First-principles data

optB88-vdW run on ordered Ta0.5Nb0.5STe (P3m1, #156) finished: E_form = -0.81 eV/atom
DFT (PBEsol) run on GaAlIn4Se6, two-dimensional crystal finished: E_form = -0.51 eV/atom